Computed values

[PET-OMat-S (machine-learned potential)] tetragonal Hf₂Mg₂Zr (I4/mmm, #139): E_f = 0.03 eV per atom
[PET-OMat-S (machine-learned potential)] cubic CuInIrZr (F4̄3m, #216): incompressibility = 147 GPa